Computed values

| Crystal | System | Method | Remark | Result |
|---|---|---|---|---|
| OH-terminated amorphous SiO2 (4.1 OH nm⁻²) | reaction MeSO3H → O3SMe* + H* (by O-H scission, opening one of the surface's Si-O bonds; MeSO3H = methanesulfonic acid), slab cell with a surface area of 1.45 nm² | HSE06-D3(BJ)//r²SCAN+rVV10 | not checked against measurements; one patch of a glass that a learned potential made; the slab has a lower form | reaction energy (from the separated reactants to the adsorbed products) -1.21 eV |
| cleavage of bromine from surface-bound AlH(CH3)Br, with AlH(CH3) and Br both staying adsorbed, on Al3Ta(110) terminated by aluminum | - | optB88-vdW//rev-vdW-DF2 | this method puts whole depositions too far uphill | reaction energy (each species adsorbed separately) 0.40 eV |
| bare W(110) | reaction Mo(PhEt)2 → C16H19Mo* + H* (by C-H scission; Mo(PhEt)2 = bis(ethylbenzene)molybdenum), 1.13 nm² cell | rev-vdW-DF2//r²SCAN+rVV10 | not checked against measurements; a structure isn't fully relaxed | reaction energy (from the separated reactants to the adsorbed products) -4.14 eV |
| the reaction Sc(CH3)Cp2* → ScCp2* + CH3* on Al/Sc-terminated Al3Sc(111) | - | rev-vdW-DF2 | this method puts whole depositions too far uphill | reaction energy (each species adsorbed separately) -0.20 eV |
| the reaction SiCl3N(CH3)2* → N(CH3)2* + SiCl3* on Ni-terminated δ-Ni2Si(100) (axes b < a < c) | - | rev-vdW-DF2 | not checked against measurements | reaction energy (each species adsorbed separately) -0.48 eV |
| the reaction CH3CH* → CH3C* + H* on Ru(10-11) | - | rev-vdW-DF2 | not checked against measurements | reaction energy (each species adsorbed separately) -0.93 eV |
| *CH3F → *CH3 + *F on t-MoSi2(112) (tetragonal phase, Si-terminated) | - | optB88-vdW//rev-vdW-DF2 | not checked against measurements | reaction energy (each species adsorbed separately) -3.02 eV |
| the reaction CH3NHCH2C* → CH3NHCHC* + H* on Ni(111) | - | r²SCAN+rVV10//rev-vdW-DF2 | not checked against measurements | reaction energy (each species adsorbed separately) -0.30 eV |
| CHCH(O)CHC* + O* → CCHCH(C)O* + OH* step on the (111) surface of Ir | - | RPBE//rev-vdW-DF2 | not checked against measurements | reaction energy (each species adsorbed separately) 0.24 eV |
| SiH3OC(CH3)(CHC(CH3)(O))(a) → SiH2OC(CH3)(CHC(CH3)(O))(a) + H(a) on platinum(111) | - | rev-vdW-DF2 | not checked against measurements; a lower, chelated state may have been missed | reaction energy (each species adsorbed separately) -1.91 eV |
| Al2SiO5 in non-crystalline form | reaction Si-O + HF → Si-F + H-O of one molecule with one Si-O bond, single site picked for low TS energy, d(Si–O) = 1.57 Å, attacked Si coordination 4 O, leaving O coordination 1 Si + 1 Al, ∠Si–O–Al = 121° | PBE0-D3(BJ) on r²SCAN+rVV10 geometries | the same calculation in r2SCAN+rVV10 missed its lab check on reaction energies; a learned potential made the glass; other bonds change too; the search is unsure in glasses with a metal; the attacked bond doesn't fully break | reaction energy (from the free gas and the empty glass, negative if favourable) -0.54 eV |
| reaction Al(CH2CHCH2)(N(CH3)2)* → Al(N(CH3)2)* + CH2CHCH2* on Al/Ni-terminated NiAl(110) | - | RPBE//rev-vdW-DF2 | this method puts whole depositions too far uphill | reaction energy (each species adsorbed separately) 0.36 eV |